First-principles data

crystal	space group	system	theory	remark	HSE06 adsorption energy of H [eV]
YMoB4	Pbam	(110) surface, slab: large	the study of adsorption in HSE06 (starting from r2SCAN+rVV10's structures)	-	-1.54
(10-14)-oriented ScInSe2 surface	R-3m, no. 166	slab: large	the study of adsorption in HSE06 (starting from r2SCAN+rVV10's structures)	-	1.20
(100)-oriented Cu2ZnSiTe2S2 surface	C2, no. 5	-	the study of adsorption in HSE06 (starting from r2SCAN's structures)	at this coverage	0.88